Simulation summary

Compound & Space group & System & Theory & Remark & Result \\
\hline
trigonal SnCa2Se3(0001) surface & P-3m1 & a half-occupied layer of Sn termination above Se, from the bulk band edges & r²SCAN+rVV10 & - & electron affinity 2.76 eV \\
B2 ZnYb(110) surface & - & ZnYb termination above ZnYb & r2SCAN & - & surface energy 0.98 J/m2 \\
rhombohedral InLaBa3O6(10-11) surface & R-3c & a half-occupied layer of BaLa termination above O & r2SCAN & - & outer atoms move out from slab middle (La) 0.36 Å; outer atoms move out from slab middle (Ba) -0.06 Å \\
rhombohedral Ge3As2Te6 & R-3m & - & r²SCAN+rVV10 & - & layer electron affinity 4.27 eV; layer thickness between outermost nuclei 17.21 Å; layer strain when freed -0.3 %; layer spacing in the crystal 20.18 Å; shortest contact between layers 3.84 Å \\
orthorhombic Ga2ZrHf3(001) surface & Fmm2 & 2 Hf termination above Hf and, on the other side, Zr termination above 2 Ga & r2SCAN & - & mean surface energy 2.16 J/m²; mean tensile surface stress averaged over directions 1.5 N/m \\
tetragonal Cr3Sr2As2O2(114) surface & I4/mmm & a half-occupied layer of Cr termination above SrAs & r2SCAN & - & outer atoms move out from slab middle (Cr) -0.45 Å \\
cubic Rh3V & Pm-3m & neutral Rh-site vacancy, Rh-rich & r2SCAN & - & formation energy 2.85 eV \\
monoclinic Ga2La4O9 & P2_1/c & neutral O-site vacancy, site 4e at 0.07 0.75 0.88, O-rich & r2SCAN & - & formation energy 4.14 eV \\
monoclinic Ga4Ca & C2/m & dilute Cu impurity & r2SCAN & it replaces Ga; with a chemical potential of -0.17 eV for the replaced atom & heat of solution from its element -0.33 eV \\
Nb2O2(Se2O5)(SeO3)2 & Pc & self-trapped electron & r2SCAN & - & trapping energy 0.41 eV; level below conduction band 1.24 eV; distortion energy 0.83 eV; hopping barrier 0.24 eV \\
KTP-type potassium germanyl phosphate & - & O-site vacancy, site 4a at 0.23 0.55 0.69 & r²SCAN with HSE06 band edges & - & transition level above valence band (+2/0) 3.02 eV; transition level below conduction band (+2/0) 2.62 eV; transition level above valence band (0/-1) 4.40 eV; transition level below conduction band (0/-1) 1.24 eV; transition level above valence band (-1/-2) 4.63 eV; transition level below conduction band (-1/-2) 1.01 eV \\
β-dizinc pyrophosphate & C2/m & Li atom occupying a Zn lattice site, in the growth that favours it most & r²SCAN with HSE06 band edges & further charges may be stable & formation energy with Fermi level at valence band top (charge 0) 1.45 eV; formation energy with Fermi level at valence band top (charge -1) 2.70 eV \\
monoclinic ZnP2S6 & C2/c & excess electron self-trapped as a small polaron & r2SCAN & - & trapping energy 0.64 eV; level below conduction band 1.80 eV; distortion energy 1.16 eV; hopping barrier 0.14 eV \\
monoclinic CoZnP2O7(010) surface & P2_1/c & Zn termination above Co & r²SCAN+U & - & surface energy 0.98 J/m2 \\
Pt0.629Po0.371S2 & P-3m1 & chemically disordered alloy & r²SCAN+rVV10 & - & mean nearest neighbour distances (Pt–S) 2.41 Å; mean nearest neighbour distances (Po–S) 2.72 Å \\
johachidolite (AlCaB3O7) & - & (010) surface, CaO termination above BO, from the bulk band edges & HSE06 & - & ionization potential 6.54 eV \\